DFT results

monoclinic Sn2SiS4 (P21/c, monoclinic), Sb(Sn) center (3-fold site), on 1 of 8 sublattice sites by r²SCAN+rVV10 -> theoretical widest gap near the Fermi level 1.198 eV, theoretical gap between filled and empty levels 0.000 eV [lab value: undoped Sn2SiS4 (monoclinic, P21/c): band gap = 2.0 eV]